Simulation summary

V₄C₂P (Cmcm, #63) by r2SCAN meta-GGA => color coordinate L* 78, a* value 2, CIE b* 3, C*ab 3
La₂HfSe₅ (Pnma, #62) by r2SCAN meta-GGA => elastic stiffness constant C44 50.6 GPa, elastic stiffness constant C55 25.6 GPa, elastic stiffness constant C66 44.7 GPa
La6FeAg2 (P21/c) by r2SCAN meta-GGA => mean La Bader volume 30.9 Å³, mean Fe Bader volume 21.8 Å³, mean Ag Bader volume 37.7 Å³
BiCrO3 (R3m) by r2SCAN+U => Cr–O nearest-neighbor distance 1.95 Å, Bi–O nearest-neighbor distance 2.23 Å
BaPbSe₂ (Pmm2, #25) by r2SCAN+rVV10 => mean Ba Bader volume 27.0 Å³, mean Pb Bader volume 28.9 Å³, mean Se Bader volume 37.9 Å³
NbPd₉Bi₂ (P4/mmm, #123) by r2SCAN meta-GGA => N(EF) including spin-orbit coupling 0.50 per eV per atom
C₁₂H₂₂ClNO₄ (P2₁, #4) by r2SCAN+rVV10 => N 2p PDOS per atom integrated over occupied states 3.4, centre of gravity of the occupied N 2p states with respect to the top of the valence band -7.03 eV, Cl 3p PDOS per atom integrated over occupied states 5.7, centre of gravity of the occupied Cl 3p states with respect to the top of the valence band -0.89 eV
Ba₂CoRhO₆ (I4/mmm, #139) by r2SCAN+U => Co–O nearest-neighbor distance 1.90 Å, Rh–O nearest-neighbor distance 1.96 Å, Ba–O nearest-neighbor distance 2.81 Å
LaRu4B4 (P42/n) by r2SCAN meta-GGA => B0 235 GPa
TaNiAu (C2/m, #12) by r2SCAN meta-GGA => Ta–Ni nearest-neighbor distance 2.53 Å, Ni–Au nearest-neighbor distance 2.71 Å
BiAlO₃ (C2/c, #15) by r2SCAN meta-GGA => hole effective mass at 4° from [101] 1.4 mₑ, hole effective mass along the b axis 1.9 mₑ, hole effective mass at 3° from [10−1] 2.4 mₑ
AcCrO4 (I41/amd) by r2SCAN+U => average net Bader charge per Cr atom 2.12 e, average net Bader charge per Ac atom 2.38 e, average net Bader charge per O atom -1.12 e
ScMg2Sb (P4/mmm), 121Sb Mössbauer spectrum by r2SCAN meta-GGA => isomeric shift of Sb referred to InSb 1.28 mm/s, quadrupolar coupling constant at the Sb nucleus -5.54 mm/s, principal component of the electric field gradient at the antimony site 12.6 ×10²¹ V/m², EFG asymmetry parameter η at the Sb site 0.03
Fr₂Fe₃F₈ (C2/m, #12) by r2SCAN+U => electron effective mass 0.46 mₑ
Hf2ZrC3 (Pnma) by r2SCAN meta-GGA => V/N 12.7 Å³/atom
CuFeBr₃Cl (P1, #1) by r2SCAN+U+rVV10 => formation energy -0.64 eV/atom
Sc₂MgZn₂ (P4/mbm, #127) by r2SCAN meta-GGA => principal component of the electric field gradient at the scandium site 2.21 ×10²¹ V/m², EFG asymmetry parameter η at the Sc site 0.62, abs(CQ) for Sc 11.8 MHz, frequency of the uppermost Sc NQR line 2.42 MHz, principal component of the electric field gradient at the magnesium site 1.08 ×10²¹ V/m², EFG asymmetry parameter η at the Mg site 0.00
EuGeBr4 (C2) by r2SCAN+rVV10 => computed smallest direct band-gap energy Eg,dir 0.56 eV
Cd3BeO4 (Pmn21) by r2SCAN meta-GGA => elastic shear modulus 30.9 GPa, Young's modulus 85.8 GPa, Poisson's ratio 0.39, ρ_calc 6.46 g/cm3, bulk modulus of elasticity 129 GPa, elastic anisotropy index Aᵁ 0.16
AlTiO₃ (P1, #1) by HSE06 hybrid DFT => maximum absolute local magnetic moment on Ti (atomic-sphere integration) 0.67 Bohr magnetons
Ta₂W (C2/m, #12) by r2SCAN meta-GGA => elastic shear modulus 70.8 GPa, Young's modulus 193 GPa, Poisson's ratio 0.36, ρ_calc 17.5 g/cm3, bulk modulus of elasticity 233 GPa, elastic anisotropy index Aᵁ 0.06
Mg₅RhAu₂ (Pbam, #55) by r2SCAN meta-GGA => V/N 17.4 Å³/atom
MnN2Se2 (C2/m) by r2SCAN+rVV10 => elastic stiffness constant C44 3.6 GPa, elastic stiffness constant C55 4.1 GPa, elastic stiffness constant C66 27.1 GPa, elastic stiffness constant C15 0.8 GPa, elastic stiffness constant C25 -1.3 GPa, elastic stiffness constant C35 1.1 GPa
La2Pt3Ge (Pmm2) by r2SCAN meta-GGA => principal component of the electric field gradient at the germanium site 11.3 ×10²¹ V/m², EFG asymmetry parameter η at the Ge site 0.10, abs(CQ) for Ge 53.8 MHz, frequency of the uppermost Ge NQR line 8.95 MHz
Na₂NiZr(P₂O₇)₂ (P1, #1) by r2SCAN+U => net magnetic moment μ 0.00 μ_B/atom
Cu₂ZrTeSe₂ (C2/m, #12) by r2SCAN meta-GGA => distance to the convex hull 24 meV atom⁻¹, cohesive energy 4.27 eV/atom, ρ_calc 5.93 g/cm3, formation energy E_f calculated with spin–orbit coupling (SOC) -0.797 eV/atom
Cs₄Pr₆C₂I₁₃ (I4₁/amd, #141) by r2SCAN+rVV10 => nearest-neighbour spacing d(C–C) 1.39 Å, Pr–C nearest-neighbor distance 2.30 Å, Pr–I nearest-neighbor distance 3.13 Å, Cs–I nearest-neighbor distance 3.96 Å
EuYSi₄N₇ (P6₃mc, #186) by r2SCAN meta-GGA => elastic stiffness constant C11 328 GPa, elastic stiffness constant C12 117 GPa, elastic stiffness constant C13 111 GPa, elastic stiffness constant C33 335 GPa, elastic stiffness constant C44 111 GPa
Ce3NiPt2Pb2Sn (Amm2), 119Sn Mössbauer spectrum by r2SCAN meta-GGA => chemical isomer shift of tin relative to SnO₂ or CaSnO₃ 1.82 mm/s, ΔEQ(Sn) 0.74 mm/s, principal component of the electric field gradient at the tin site -8.06 ×10²¹ V/m², EFG asymmetry parameter η at the Sn site 0.82
Y₃Rh₇Zn₂ (R-3m, #166) by r2SCAN meta-GGA => Y 4d PDOS per atom integrated over occupied states 2.0, centre of gravity of the occupied Y 4d states with respect to the Fermi energy -2.60 eV, Rh 4d PDOS per atom integrated over occupied states 8.4, centre of gravity of the occupied Rh 4d states with respect to the Fermi energy -2.61 eV, Zn 3d PDOS per atom integrated over occupied states 9.9, centre of gravity of the occupied Zn 3d states with respect to the Fermi energy -7.34 eV
ZrZnGa (P-6m2, #187) by r2SCAN meta-GGA => Zr 4d PDOS at EF (states/eV/Zr atom) 0.82, Zn 3d PDOS at EF (states/eV/Zn atom) 0.018, Ga 4s PDOS at EF (states/eV/Ga atom) 0.009, Ga 4p PDOS at EF (states/eV/Ga atom) 0.13
Y₃Mg₃PdCuAl (P-6, #174) by r2SCAN meta-GGA => Al 3p PDOS per atom integrated over occupied states 2.9, centre of gravity of the occupied Al 3p states with respect to the Fermi energy -1.66 eV